DFT results

Within rev-vdW-DF2, CH₃NH/Ru(10-11) is found to have a Bader charge on the adsorbate (net) of -0.29 e, a work function change upon adsorption at one adsorbate per 0.93 nm² of -0.61 eV and a highest harmonic wavenumber of the adsorbate of 3341 1/cm.